Within PBEsol on r²SCAN+rVV10 geometries, a free-standing (101) film of 8 cation layers cut from polar orthorhombic (Pca21) HfO2 (polar axis c, with 4 H2O taken up on each face per 36 Å² cell) (remark: the same calculation in r2SCAN+rVV10 missed its lab check; includes the effect of the field from its faces' net charge; it may have no barrier to the lower form; only metastable) is found to have an energy change from the bare film (per H2O taken up, negative if favorable) of -1.340 eV. a free-standing (011) film of 8 cation layers cut from polar orthorhombic (Pca21) Hf0.5Zr0.5O2 (polar axis c, Hf and Zr in alternate planes, with 3 NH3 taken up on each face per 37 Å² cell) was studied in LDA on r²SCAN+rVV10 geometries (remark: not checked against measurements; includes the effect of the field from its faces' net charge; rough, as the bare film leaves this phase), where its energy change from the bare film (per NH3 taken up, negative if favorable) equals -1.057 eV. an unsupported (001) nanosheet comprising 6 cationic layers of orthorhombic Pca21-ZrO2 (polar axis c, with 1 H2O taken up on each face and 1 × (H⁺ taken off on the positive face and H⁺ added on the negative face) per 27 Å² cell) was studied in one-shot HSE06 on r²SCAN+rVV10 orbitals and geometries (remark: not checked against measurements; rough, as the bare film leaves this phase), where its energy change from the bare film (per cell, taking up H2O, negative if favorable) equals -2.576 eV. an isolated GaN(0001) slab of 2 cation planes built from the P6_3mc wurtzite phase (2×2 cell, with 3 × (OH⁻ added on the positive face and H⁺ added on the negative face) per 35 Å² cell) was studied in HSE06 on r²SCAN+rVV10 geometries (remark: not checked against measurements; rough, as the bare film leaves this phase), where its energy change from the bare film (per pair of charges put on the faces, taking up H2O, negative if favorable) equals -1.481 eV.